{"formula": "InSbTe₂Se", "case": "2D slab, cell parameters taken from BiSbTe₂Se", "xc": "r2SCAN", "remark": "doubtful", "ionization potential [eV]": 5.75}
{"formula": "bismuth telluride (Bi₂Te₃)", "case": "2D slab", "xc": "HSE06@PBE", "ionization potential [eV]": 5.59}
{"formula": "Sn₃MgO₄", "case": "2D slab", "xc": "RPBE+D3(BJ)", "remark": "doubtful", "ionization potential [eV]": 4.49}
{"formula": "GeS", "case": "sheet", "xc": "PBEsol", "ionization potential [eV]": 4.60}
{"formula": "In₂GaSe₃", "case": "2D slab", "xc": "HSE06@PBE", "ionization potential [eV]": 6.26}
{"formula": "germanium telluride (GeTe)", "case": "2D slab", "xc": "PBE", "ionization potential [eV]": 4.25}
{"formula": "WTe2", "case": "sheet", "xc": "PBE", "ionization potential [eV]": 4.60}
{"formula": "tungsten diselenide (WSe₂)", "case": "2D slab", "xc": "PBE", "ionization potential [eV]": 5.12}
{"formula": "Hg₂SnBr₆", "case": "2D slab", "xc": "PBE", "ionization potential [eV]": 6.46}
{"formula": "vanadium disulfide (VS₂)", "case": "2D slab, uniaxial ε = +0.75% along the shortest lattice translation", "xc": "PBE", "ionization potential [eV]": 5.86}
{"formula": "PtSSe", "case": "2D slab", "xc": "RPBE", "remark": "doubtful", "ionization potential [eV]": 6.35}
{"formula": "germanium phosphide (GeP)", "case": "2D slab, strained +1.5% along both in-plane axes", "xc": "r2SCAN+D3(BJ)", "ionization potential [eV]": 5.91}
{"formula": "bismuth selenide (Bi₂Se₃)", "case": "2D slab", "xc": "r2SCAN", "ionization potential [eV]": 6.26}
{"formula": "IrNbS₄", "case": "2D slab", "xc": "rSCAN", "ionization potential [eV]": 5.41}
{"formula": "lead sulfide (PbS)", "case": "2D slab", "xc": "LDA", "ionization potential [eV]": 4.55}
{"formula": "CdBrI", "case": "2D slab, strained +0.8% along both in-plane axes", "xc": "PBE0@PBE", "remark": "doubtful", "ionization potential [eV]": 7.52}